First-principles data

| crystal | symmetry | functional | formation energy [eV/atom] |
|---|---|---|---|
| Y2PdGa | P21/m | r2SCAN | -0.80 |